First-principles data

Q: What does PBEsol give for Pb$_{5}$SnFe$_{6}$ in No. 44?
A: The formation energy referenced to the P6/mmm phases of FeSn and FePb is 1.452 meV/atom, the ν (Hill average) is 0.268, the isotropic aggregate V$_{P}$ is 3.604 km/s, the transverse sound velocity v$_{t}$ of the polycrystalline aggregate is 2.029 km/s and the θ$_{D}$ from the mean sound velocity is 252.8 K.